First-principles data

bare (001) surface of monoclinic HfO₂, N atom (bonded to 3 F) of intact adsorbed NF3, coverage 0.95 per nm²
functional: r2SCAN+rVV10
remark: the surface is metastable, as it has a lower form; at best metastable, as a reacted form is lower
N-F bond length (min): 1.34 Å
N-F bond length (max): 1.53 Å
vertical position with respect to the top non-H surface atom prior to adsorption: 1.8 Å